Computed values

* thermal ALD of Mo on Mo(321) using MoO2Cl2 and O2, doses: 10 Pa for 2 s then 100 Pa for 10 s, with 5 s purges: a mean-field microkinetic model on optB88-vdW//rev-vdW-DF2 (worse than guessing on published processes) (remark: this model missed its lab check; every site acts as a step edge in the model; saturation is unsure, as dense layers rebuild the surface; no growth of Mo, with solid MoO2 favoured; that may be false, as this functional puts deposition too far uphill) net Mo growth per cycle at 100 °C 0.00 atoms/nm², net Mo growth per cycle at 200 °C 0.00 atoms/nm², net Mo growth per cycle at 300 °C 0.00 atoms/nm², net Mo growth per cycle at 400 °C 0.00 atoms/nm²